Simulation summary

[HSE06] Hf6PtAl2 (P-62m), at 8 GPa (remark: without LO-TO splitting): highest zone-center phonon = 344 cm⁻¹
[N12] ordered In0.5Ga0.5P (Cmmm), at a pressure of 1.5 GPa: lowest optical phonon at the zone centre (negative if imaginary) = 55.20 cm⁻¹, mean electronic relative permittivity = 9.088, long-wavelength refractive index (mean over directions) = 3.015